cubic Ru (ruthenium metal) (Fm3̄m), Cu substituting for Ru at an intrinsic stacking fault (ISF) on (111) by r²SCAN (VASP) (remark: this method missed its lab check) -> change in fault energy per 1% of sites, estimated for a dilute random solid solution 17.6 mJ/m²
cubic Ir (iridium) (Fm3̄m), Te substituting for Ir at an intrinsic stacking fault (ISF) on (111) by DFT-r2SCAN (remark: this method missed its lab check) -> change in fault energy per 1% of sites, estimated for a dilute random solid solution -19.6 mJ/m²